Calculated properties

Q: What does PBE give for PdTiSi<sub>2</sub> (space group Pmn2<sub>1</sub>)?
A: The longest center-to-vertex distance in the Ti coordination polyhedron is 3.355 Å.

Task: estimate the r2SCAN result for C54 titanium disilicide (under 5 GPa).
Answer: longest center-to-vertex distance in the Ti coordination polyhedron 2.742 Å and (V − V<sub>0</sub>)/V<sub>0</sub> -3.143 %

Q: What does PBE give for TiO2(B) (space group C2/m) (+3.6% uniaxial strain along [001])?
A: The longest center-to-vertex distance in the Ti coordination polyhedron is 2.232 Å and the average transverse strain is -1.042 %.

Task: estimate the PBEsol result for ordered Hf<sub>0.5</sub>Ti<sub>0.5</sub>O<sub>2</sub> (space group C2) ((001) plane strained biaxially by +1%).
Answer: longest center-to-vertex distance in the Ti coordination polyhedron 2.114 Å and strain along the (001) plane normal -1.212 %